Calculated properties

Crystal	Symmetry	Case	Method	Remark	Result	expt.
SnSiC2	P3m1, trigonal	-	SCAN	-	density of states within about 0.4 eV of the Fermi level 0.150 states/eV per atom	-
ScInN2	R-3m	-	PET-MAD-S 1.6 (machine-learned potential)	-	bulk modulus 193 GPa	-
Si2GeSn	P3m1, trigonal	uniaxial strain ε = +1% along [0001]	DFT-LDA	-	volume 23.7 Å³/atom	-
CuPt-type InGaP2	-	-	PBE+D3(BJ)	-	lowest optical phonon at the zone centre (negative if imaginary) 61.18 cm⁻¹	-
Cd3ZnO4	C2/m	-	PBE+D3(BJ)	doubtful: it includes the strain energy of another functional's geometry	energy of formation -1.11 eV/atom	-
Na2PtO3	Fddd, orthorhombic	-	DFT (PBE)	-	longest distance from O to its first shell of neighbours 2.425 Å	-
NiZnSe2	R-3m	-0.8% biaxial strain in the (0001) plane	r2SCAN meta-GGA	-	density of states within about 0.2 eV of the Fermi level 0.635 states/eV per atom; mean Fermi velocity 4.881 10⁵ m/s; energy relative to the unstrained cell 1.032 meV/atom; mean in-plane stress, positive in tension -1.291 GPa	-
Ta2O5	Pmm2	-2% biaxial strain in the (001) plane	r2SCAN meta-GGA	-	hole mass (harmonic mean over directions) 1.884 m_e; energy relative to the unstrained cell 12.72 meV/atom; mean in-plane stress, positive in tension -7.932 GPa	-
TaNb5N6	Cm, monoclinic	-	PET-MAD-S 1.6 (machine-learned potential)	-	energy of formation -1.34 eV/atom	-
K2TaNbO6	Pm, monoclinic	-	optB86b-vdW	-	computed band gap 1.99 eV	KTa0.5Nb0.5O3 (alloy): band gap 3.6 eV
In2SeS	P-6m2, hexagonal	-	PBEsol+D3	-	mean electron mass 0.08 m_e	-
HfCoPtSi2	Cmme	on the lattice of HfCoNiSi2	DFT (PBEsol)	-	density of states within about 0.2 eV of the Fermi level 0.442 states/eV per atom	-
Sc2In3AlN6	Cm, monoclinic	-3.6% equibiaxial strain in (001), other strain components zero	DFT-LDA	-	computed band gap 1.48 eV	-
Tl2Ga2Se3Te	P3m1, trigonal	-	MACE-MPA-0+D3(BJ) (machine-learned potential)	-	lowest optical phonon at the zone centre (negative if imaginary) 14.06 cm⁻¹	-
La2Co2O3Se2	I4/mmm	spins alternating (101) planes	DFT-LDA	doubtful	density of states within about 0.2 eV of the Fermi level 0.618 states/eV per atom	-
RbSrLaWO6	F-43m, cubic	-	revPBE	doubtful	hole mass (harmonic mean over directions) 2.118 m_e	-
calcium metasilicate	Pnma, orthorhombic	-	DFT-LDA	-	mean electron mass 0.49 m_e	-
ZrTaN2	P-6m2, hexagonal	-	MACE-MPA-0 (machine-learned potential)	-	volume 11.4 Å³/atom	-
Ru2CoNi	P4/mmm, tetragonal	lattice fixed to that of Fe2CoNi	DFT (PBE)	doubtful	mean Fermi velocity 2.768 10⁵ m/s	-
Ni2GeSi2	I4/mmm, tetragonal	-	MACE-MPA-0 (machine-learned potential)	doubtful: it relaxed to a cell whose proportions differ from the given one's by over 8%	lowest optical phonon at the zone centre (negative if imaginary) -71.50 cm⁻¹	-
ZrTi2VO8	Cmm2, orthorhombic	-	PET-OMat-S (machine-learned potential)	-	volume 11.2 Å³/atom	-
RuWO5	I4mm, tetragonal	-	DFT-LDA	doubtful: it includes the strain energy of another functional's geometry	energy of formation -1.60 eV/atom	-
cubic barium titanate	Pm-3m, cubic	-	DFT (PBEsol)	-	lowest optical phonon at the zone centre (negative if imaginary) -198.7 cm⁻¹; mean electronic relative permittivity 6.802; long-wavelength refractive index (mean over directions) 2.608; birefringence (extraordinary less ordinary index) 0.000	refractive index 2.4 (cubic perovskite, single crystal, paraelectric phase); BaTiO3 (P4mm): electronic permittivity 5.8 (from n squared); BaTiO3 (tetragonal, P4mm): size of the birefringence 0.055 (single crystal, at 589 nm, 298 K)
InAlPSb	Pmm2, orthorhombic	at p = 2 GPa	DFT (PBEsol)	-	volume 21.0 Å³/atom	-
CsKAgInCl6	P42/mmc, tetragonal	-	PET-MAD-S 1.6 (machine-learned potential)	-	highest zone-centre vibration of the computed cell 294.4 cm⁻¹; energy relative to the F-43m order -1.292 meV/atom	-
Ca2TiNbO6	P4/mmm, tetragonal	-	SCAN	-	energy of formation -3.28 eV/atom	-
Ti2BSn	P63/mmc, hexagonal	-	PET-OMat-S (machine-learned potential)	-	shear modulus (Hill average) 76.76 GPa; Young's modulus (Hill average) 188.5 GPa; elastic constant C11 214.4 GPa; elastic constant C12 81.82 GPa; elastic constant C13 53.82 GPa; elastic constant C33 231.7 GPa	-
strontium hafnate	Imma, orthorhombic	-	rev-vdW-DF2	-	mean electron mass 0.55 m_e	-
corundum-type indium oxide	R-3c, rhombohedral	-1% isotropic strain within the (0001) plane	PBE0@PBE	-	computed band gap 3.17 eV	unstrained In2O3 (corundum (α), R-3c): optical gap 3.7 eV
Ge6SiC3	R3m	-	rev-vdW-DF2	-	energy of formation 0.36 eV/atom	-
Pt3NiGeSi3	Pm, monoclinic	uniaxial strain ε = +2% along [100]	DFT (PBEsol)	-	volume 14.5 Å³/atom	-
CdZn3Se2Te2	Pm, monoclinic	-1.2% isotropic strain within the (001) plane	DFT (PBEsol)	-	volume 26.0 Å³/atom	-